Computed values

Within RPBE, an isolated Pd adatom at the A step of stepped Ti(0001) (square microfacet) (remark: the same calculation in r2SCAN+rVV10 missed its lab check on barriers) is found to have a migration barrier on the upper terrace, by hopping of 0.188 eV, a migration barrier along the step bottom, by hopping of 0.256 eV, an activation energy for hopping down over the step edge, starting at the upper edge of 1.021 eV, an excess energy of the hop-down transition state over the terrace-hop transition state of 0.817 eV, an Ea for step descent by exchange (initial state at the upper step edge) of 0.632 eV and an ES barrier for descent by exchange, E_saddle(step) − E_saddle(terrace) of 0.429 eV.

Within r2SCAN+rVV10, an isolated Sb adatom at the A step of stepped Pt(111) (square microfacet) (remark: this method missed its lab check on barriers; the slab's magnetism may be an artefact) is found to have a migration barrier on the upper terrace, by hopping of 0.296 eV, a migration barrier along the step bottom, by hopping of 0.664 eV, an activation energy for hopping down over the step edge, starting at the upper edge of 0.617 eV, an excess energy of the hop-down transition state over the terrace-hop transition state of 0.218 eV, an Ea for step descent by exchange (initial state at the upper step edge) of 0.544 eV and an ES barrier for descent by exchange, E_saddle(step) − E_saddle(terrace) of 0.145 eV.

Within r2SCAN+rVV10, an isolated Au adatom at the A step of stepped Ag(111) (square microfacet) (remark: this method missed its lab check on barriers) is found to have a migration barrier on the upper terrace, by hopping of 0.080 eV, a migration barrier along the step bottom, by hopping of 0.356 eV, an activation energy for hopping down over the step edge, starting at the upper edge of 0.427 eV, an excess energy of the hop-down transition state over the terrace-hop transition state of 0.319 eV, an Ea for step descent by exchange (initial state at the upper step edge) of 0.199 eV and an ES barrier for descent by exchange, E_saddle(step) − E_saddle(terrace) of 0.091 eV.

Within DFT-PBEsol, a single Ru adatom at an A step (with a square microfacet), with Sn in every third site of its edge, of Ru(0001) (remark: the same calculation in r2SCAN+rVV10 missed its lab check on barriers; the adatom is metastable, as it's lower once it enters or rearranges the surface; a lower route may have been missed; functionals disagree on its spin; the added element's arrangement is assumed) is found to have a migration barrier on the upper terrace, by hopping of 0.808 eV.

an isolated Ni adatom at the A step of stepped Mg(0001) (square microfacet) was studied in r2SCAN+rVV10 (remark: this method missed its lab check on barriers; the adatom is metastable, as it's lower once it enters or rearranges the surface; it may sink or react before it hops), where its migration barrier on the upper terrace, by hopping equals 0.120 eV, its migration barrier along the step bottom, by hopping equals 0.766 eV, its activation energy for hopping down over the step edge, starting at the upper edge equals 0.694 eV, its excess energy of the hop-down transition state over the terrace-hop transition state equals 0.475 eV, its Ea for step descent by exchange (initial state at the upper step edge) equals 0.001 eV and its ES barrier for descent by exchange, E_saddle(step) − E_saddle(terrace) equals -0.219 eV.

Within RPBE, a single Bi adatom at a close-packed step of fcc Co(100) (remark: the same calculation in r2SCAN+rVV10 missed its lab check on barriers) is found to have a migration barrier on the upper terrace, by hopping of 0.459 eV, an activation energy for hopping down over the step edge, starting at the upper edge of 0.786 eV, an excess energy of the hop-down transition state over the terrace-hop transition state of 0.330 eV, an Ea for step descent by exchange (initial state at the upper step edge) of 0.919 eV and an ES barrier for descent by exchange, E_saddle(step) − E_saddle(terrace) of 0.463 eV.

a single Au adatom at a B step (with a triangular microfacet) of Rh(111) was studied in DFT-PBEsol (remark: the same calculation in r2SCAN+rVV10 missed its lab check on barriers), where its migration barrier on the upper terrace, by hopping equals 0.144 eV, its migration barrier along the step bottom, by hopping equals 0.591 eV, its activation energy for hopping down over the step edge, starting at the upper edge equals 0.434 eV, its excess energy of the hop-down transition state over the terrace-hop transition state equals 0.263 eV, its Ea for step descent by exchange (initial state at the upper step edge) equals 0.797 eV and its ES barrier for descent by exchange, E_saddle(step) − E_saddle(terrace) equals 0.625 eV.

Within RPBE, one adsorbed Al atom at a B-type step (triangular microfacet) of Al(111) with an alternating Al–Ge step edge (remark: the same calculation in r2SCAN+rVV10 missed its lab check on barriers; the adatom is metastable, as it's lower once it enters or rearranges the surface; the added element's arrangement is assumed) is found to have a migration barrier on the upper terrace, by hopping of 0.035 eV, a migration barrier along the step bottom, by hopping of 0.247 eV, an activation energy for hopping down over the step edge, starting at the upper edge of 0.104 eV, an excess energy of the hop-down transition state over the terrace-hop transition state of 0.197 eV, an Ea for step descent by exchange (initial state at the upper step edge) of 0.015 eV and an ES barrier for descent by exchange, E_saddle(step) − E_saddle(terrace) of 0.109 eV.

an individual Ta adatom at the Ir(111) B-step with triangular microfacets was studied in r2SCAN+rVV10 (remark: this method missed its lab check on barriers; the program warned about an electronic state), where its migration barrier on the upper terrace, by hopping equals 0.567 eV, its migration barrier along the step bottom, by hopping equals 0.917 eV, its activation energy for hopping down over the step edge, starting at the upper edge equals 1.041 eV and its Ea for step descent by exchange (initial state at the upper step edge) equals 0.408 eV.

an individual Nb adatom at the Zn(0001) B-step with triangular microfacets was studied in RPBE (remark: the same calculation in r2SCAN+rVV10 missed its lab check on barriers), where its migration barrier on the upper terrace, by hopping equals 1.040 eV.

Within r2SCAN+rVV10, a single Sb adatom at a close-packed step of V(110) (remark: this method missed its lab check on barriers) is found to have a migration barrier on the upper terrace, by hopping of 0.329 eV, a migration barrier along the step bottom, by hopping of 0.455 eV, an activation energy for hopping down over the step edge, starting at the upper edge of 1.231 eV, an excess energy of the hop-down transition state over the terrace-hop transition state of 1.057 eV, an Ea for step descent by exchange (initial state at the upper step edge) of 0.218 eV and an ES barrier for descent by exchange, E_saddle(step) − E_saddle(terrace) of 0.043 eV.

a single Au adatom at a close-packed step of Nb(110) was studied in r2SCAN+rVV10 (remark: this method missed its lab check on barriers; the program warned about an electronic state; the slab's magnetism may be an artefact), where its migration barrier on the upper terrace, by hopping equals 0.388 eV, its migration barrier along the step bottom, by hopping equals 0.404 eV, its activation energy for hopping down over the step edge, starting at the upper edge equals 0.477 eV, its excess energy of the hop-down transition state over the terrace-hop transition state equals 0.269 eV, its Ea for step descent by exchange (initial state at the upper step edge) equals 0.759 eV and its ES barrier for descent by exchange, E_saddle(step) − E_saddle(terrace) equals 0.551 eV.

Within DFT-PBEsol, an isolated Ta adatom at the A step of stepped Cu(111) (square microfacet) (remark: the same calculation in r2SCAN+rVV10 missed its lab check on barriers; the adatom is metastable, as it's lower once it enters or rearranges the surface; functionals disagree on its spin) is found to have a migration barrier on the upper terrace, by hopping of 0.086 eV, a migration barrier along the step bottom, by hopping of 0.342 eV, an activation energy for hopping down over the step edge, starting at the upper edge of 1.217 eV, an excess energy of the hop-down transition state over the terrace-hop transition state of 1.164 eV, an Ea for step descent by exchange (initial state at the upper step edge) of 0.004 eV and an ES barrier for descent by exchange, E_saddle(step) − E_saddle(terrace) of -0.048 eV.